When Pd$_2$BaSb$_2$ (I4/mmm) is calculated with r2SCAN+rVV10, the small-sphere absorption in water over the 400–700 nm range is 26 μm²/μm³ and the small-sphere absorption in water over the 700–1350 nm range is 9.8 μm²/μm³.

We ran DFT (r2SCAN) on La2Pd4AuP3 (P-4m2) and found that its small-sphere absorption in water over the 400–700 nm range is 17 μm²/μm³ and its small-sphere absorption in water over the 700–1350 nm range is 7.8 μm²/μm³.

When AlNb$_3$N (Cmcm) is calculated with DFT (r2SCAN), the small-sphere absorption in water over the 400–700 nm range is 12 μm²/μm³ and the small-sphere absorption in water over the 700–1350 nm range is 4.5 μm²/μm³.

We ran DFT (r2SCAN) on Hf$_5$O$_2$N$_5$ (Cm) and found that its small-sphere absorption in water over the 400–700 nm range is 5.2 μm²/μm³ and its small-sphere absorption in water over the 700–1350 nm range is 11 μm²/μm³.

We ran r2SCAN+rVV10 on La$_8$SiBi$_3$Te$_4$ (R$\bar{3}$m) and found that its small-sphere absorption in water over the 400–700 nm range is 11 μm²/μm³ and its small-sphere absorption in water over the 700–1350 nm range is 7.2 μm²/μm³.

When Pd$_6$Ca$_2$B (Fm$\bar{3}$m) is calculated with DFT (r2SCAN), the small-sphere absorption in water over the 400–700 nm range is 17 μm²/μm³ and the small-sphere absorption in water over the 700–1350 nm range is 3.8 μm²/μm³.

We ran DFT (r2SCAN) on Ga$_4$Ca (C2/m) and found that its small-sphere absorption in water over the 400–700 nm range is 8.8 μm²/μm³ and its small-sphere absorption in water over the 700–1350 nm range is 3.6 μm²/μm³.

We ran DFT (r2SCAN) on Ca2Pt4InAl3 (P-4m2) and found that its small-sphere absorption in water over the 400–700 nm range is 30 μm²/μm³ and its small-sphere absorption in water over the 700–1350 nm range is 3.9 μm²/μm³.

When Ir$_3$Sc$_2$Ge (R$\bar{3}$m) is calculated with DFT (r2SCAN), the small-sphere absorption in water over the 400–700 nm range is 15 μm²/μm³ and the small-sphere absorption in water over the 700–1350 nm range is 3.6 μm²/μm³.

We ran DFT (r2SCAN) on PtRh$_2$Co (P4/mmm) and found that its small-sphere absorption in water over the 400–700 nm range is 8.9 μm²/μm³ and its small-sphere absorption in water over the 700–1350 nm range is 2.2 μm²/μm³.

When Cu$_5$Rh$_3$ (R$\bar{3}$m) is calculated with DFT (r2SCAN), the small-sphere absorption in water over the 400–700 nm range is 15 μm²/μm³ and the small-sphere absorption in water over the 700–1350 nm range is 3.1 μm²/μm³.

We ran r2SCAN+rVV10 on ScPTe (Pmm2) and found that its small-sphere absorption in water over the 400–700 nm range is 10 μm²/μm³ and its small-sphere absorption in water over the 700–1350 nm range is 3.5 μm²/μm³.

When Rh$_5$BaAs$_3$ (Cmcm) is calculated with DFT (r2SCAN), the small-sphere absorption in water over the 400–700 nm range is 15 μm²/μm³ and the small-sphere absorption in water over the 700–1350 nm range is 4.3 μm²/μm³.

When Y3CuGa3Si2 (P-62m) is calculated with DFT (r2SCAN), the small-sphere absorption in water over the 400–700 nm range is 12 μm²/μm³ and the small-sphere absorption in water over the 700–1350 nm range is 4.1 μm²/μm³.

When CaPdZnSi2 (I-4m2) is calculated with DFT (r2SCAN), the small-sphere absorption in water over the 400–700 nm range is 15 μm²/μm³ and the small-sphere absorption in water over the 700–1350 nm range is 10 μm²/μm³.

We ran DFT (r2SCAN) on Pd$_7$B$_3$ (P6$_3$mc) and found that its small-sphere absorption in water over the 400–700 nm range is 19 μm²/μm³ and its small-sphere absorption in water over the 700–1350 nm range is 5.4 μm²/μm³.

We ran r2SCAN+rVV10 on Zn$_2$LaCa$_2$Ge$_2$ (R$\bar{3}$m) and found that its small-sphere absorption in water over the 400–700 nm range is 19 μm²/μm³ and its small-sphere absorption in water over the 700–1350 nm range is 6.6 μm²/μm³.

When SnAuTlTe$_2$ (P2/c) is calculated with r2SCAN+rVV10, the small-sphere absorption in water over the 400–700 nm range is 12 μm²/μm³ and the small-sphere absorption in water over the 700–1350 nm range is 3.5 μm²/μm³.

We ran DFT (r2SCAN) on In$_3$Au$_2$Ba$_2$ (C2/m) and found that its small-sphere absorption in water over the 400–700 nm range is 21 μm²/μm³ and its small-sphere absorption in water over the 700–1350 nm range is 4.9 μm²/μm³.

We ran DFT (r2SCAN) on Cu2AgAu8 (Cmmm) and found that its small-sphere absorption in water over the 400–700 nm range is 28 μm²/μm³ and its small-sphere absorption in water over the 700–1350 nm range is 2.2 μm²/μm³.

We ran DFT (r2SCAN) on Mg$_{15}$Ca (P$\bar{6}$m2) and found that its small-sphere absorption in water over the 400–700 nm range is 7.1 μm²/μm³ and its small-sphere absorption in water over the 700–1350 nm range is 1.1 μm²/μm³.

We ran DFT (r2SCAN) on Ru$_3$La$_2$Ge (R$\bar{3}$m) and found that its small-sphere absorption in water over the 400–700 nm range is 13 μm²/μm³ and its small-sphere absorption in water over the 700–1350 nm range is 3.6 μm²/μm³.

We ran DFT (r2SCAN) on Rh3PdPt4 (I4/mmm) and found that its small-sphere absorption in water over the 400–700 nm range is 9.2 μm²/μm³ and its small-sphere absorption in water over the 700–1350 nm range is 1.9 μm²/μm³.

When Zn$_2$Ru$_2$LaB (P4/mmm) is calculated with DFT (r2SCAN), the small-sphere absorption in water over the 400–700 nm range is 15 μm²/μm³ and the small-sphere absorption in water over the 700–1350 nm range is 7.7 μm²/μm³.

We ran DFT (r2SCAN) on Au4Al (Cmmm) and found that its small-sphere absorption in water over the 400–700 nm range is 25 μm²/μm³ and its small-sphere absorption in water over the 700–1350 nm range is 2.1 μm²/μm³.

We ran DFT (r2SCAN) on A15 Nb3Si (Pm-3n) and found that its small-sphere absorption in water over the 400–700 nm range is 11 μm²/μm³ and its small-sphere absorption in water over the 700–1350 nm range is 3.8 μm²/μm³.

We ran DFT (r2SCAN) on Ga$_2$Au$_2$MgLa (P$\bar{3}$m1) and found that its small-sphere absorption in water over the 400–700 nm range is 18 μm²/μm³ and its small-sphere absorption in water over the 700–1350 nm range is 6.1 μm²/μm³.

We ran DFT (r2SCAN) on Ir$_2$RhScB (P4/mmm) and found that its small-sphere absorption in water over the 400–700 nm range is 8.5 μm²/μm³ and its small-sphere absorption in water over the 700–1350 nm range is 4.0 μm²/μm³.

When La3PtTe2 (I4/mmm) is calculated with r2SCAN+rVV10, the small-sphere absorption in water over the 400–700 nm range is 7.6 μm²/μm³ and the small-sphere absorption in water over the 700–1350 nm range is 14 μm²/μm³.

When CaZnIn4 (Cmcm) is calculated with DFT (r2SCAN), the small-sphere absorption in water over the 400–700 nm range is 9.2 μm²/μm³ and the small-sphere absorption in water over the 700–1350 nm range is 2.8 μm²/μm³.

We ran DFT (r2SCAN) on GaIn$_4$Ag$_2$ (C2/m) and found that its small-sphere absorption in water over the 400–700 nm range is 8.3 μm²/μm³ and its small-sphere absorption in water over the 700–1350 nm range is 1.9 μm²/μm³.

We ran DFT (r2SCAN) on CuRhHf$_2$ (P4/mmm) and found that its small-sphere absorption in water over the 400–700 nm range is 22 μm²/μm³ and its small-sphere absorption in water over the 700–1350 nm range is 5.6 μm²/μm³.